sodium lithium aluminum fluoride NaLiAlF5 (C2/c)
functional: hybrid DFT (HSE06)
computed smallest direct gap: 9.43 eV
computed fundamental gap including spin–orbit effects: 9.43 eV

radium nickel plutonium oxide Ra2NiPuO6 (Fm-3m)
functional: r2SCAN+U
computed smallest direct gap: 0.76 eV

rubidium iron oxide Rb2Fe4O7 (P-31m)
functional: hybrid DFT (HSE06)
computed smallest direct gap: 3.39 eV

C7H8CuIN2O (P-1)
functional: hybrid DFT (HSE06)
computed smallest direct gap: 2.84 eV
computed fundamental gap including spin–orbit effects: 2.75 eV
computed minimum direct band gap with spin-orbit coupling: 2.79 eV

LuAgOTe (P4/nmm)
functional: hybrid DFT (HSE06)
computed smallest direct gap: 1.94 eV
computed fundamental gap including spin–orbit effects: 1.65 eV
computed minimum direct band gap with spin-orbit coupling: 1.65 eV

zinc indium ruthenium oxide Zn2InRuO6 (C2/c)
functional: hybrid DFT (HSE06)
computed smallest direct gap: 2.42 eV

sodium terbium sulfide NaTbS2 (R-3m)
functional: hybrid DFT (HSE06)
remark: 4f levels left out
computed smallest direct gap: 4.03 eV

sodium plutonium vanadium selenide Na3PuV2Se6 (C2/m)
functional: hybrid DFT (HSE06)
computed smallest direct gap: 1.10 eV

intermetallic SrMg5Bi4 (P-3m1)
functional: hybrid DFT (HSE06)
computed smallest direct gap: 0.67 eV
computed fundamental gap including spin–orbit effects: 0.00 eV

sodium strontium chloride Na2Sr5Cl12 (C2/m)
functional: hybrid DFT (HSE06)
computed smallest direct gap: 6.10 eV
computed fundamental gap including spin–orbit effects: 6.07 eV

sodium copper gold arsenide Na4CuAuAs2 (C2/m)
functional: hybrid DFT (HSE06)
computed smallest direct gap: 1.09 eV
computed fundamental gap including spin–orbit effects: 0.97 eV
computed minimum direct band gap with spin-orbit coupling: 1.04 eV

Cu3(OH)2F4 (P21/c)
functional: hybrid DFT (HSE06)
computed smallest direct gap: 4.61 eV

LaMo3(BO3)4 (R32)
functional: hybrid DFT (HSE06)
computed smallest direct gap: 4.02 eV

Cr2XeF10 (P-1)
functional: hybrid DFT (HSE06)
computed smallest direct gap: 2.65 eV
computed fundamental gap including spin–orbit effects: 2.65 eV

indium monofluoride (InF) (Aem2)
functional: hybrid DFT (HSE06)
computed smallest direct gap: 2.18 eV
computed fundamental gap including spin–orbit effects: 1.56 eV

silicon ditelluride (SiTe2) (P2_1/c)
functional: hybrid DFT (HSE06)
computed smallest direct gap: 1.70 eV
computed fundamental gap including spin–orbit effects: 1.24 eV
computed minimum direct band gap with spin-orbit coupling: 1.70 eV

RbScGeBr6 (P312)
functional: hybrid DFT (HSE06)
computed smallest direct gap: 3.82 eV
computed fundamental gap including spin–orbit effects: 3.72 eV

rubidium uranium plutonium oxide Rb2U3PuO12 (R-3m)
functional: r2SCAN+U
computed smallest direct gap: 1.85 eV
computed fundamental gap including spin–orbit effects: 1.48 eV

potassium platinum phosphide K2PtP2 (Cmcm)
functional: hybrid DFT (HSE06)
computed smallest direct gap: 1.26 eV
computed fundamental gap including spin–orbit effects: 1.13 eV
computed minimum direct band gap with spin-orbit coupling: 1.20 eV

lithium osmium hydride Li3OsH7 (Cm)
functional: hybrid DFT (HSE06)
computed smallest direct gap: 4.48 eV
computed fundamental gap including spin–orbit effects: 4.29 eV
computed minimum direct band gap with spin-orbit coupling: 4.29 eV

BaSbTe3 (P212121)
functional: hybrid DFT (HSE06)
computed smallest direct gap: 0.85 eV
computed fundamental gap including spin–orbit effects: 0.55 eV
computed minimum direct band gap with spin-orbit coupling: 0.70 eV

Zn2GeSiP4 (I-4)
functional: GW (G0W0@r2SCAN)
computed smallest direct gap: 2.18 eV
QP weight at the VBM: 0.77
QP renormalization factor Z_CBM: 0.79
computed fundamental gap including spin–orbit effects: 2.05 eV
computed minimum direct band gap with spin-orbit coupling: 2.18 eV

AgIrCl6 (C2)
functional: r2SCAN+rVV10
computed smallest direct gap: 0.30 eV
computed fundamental gap including spin–orbit effects: 0.00 eV

cesium rubidium palladium oxide Cs2RbPdO2 (Pnnm)
functional: hybrid DFT (HSE06)
computed smallest direct gap: 1.85 eV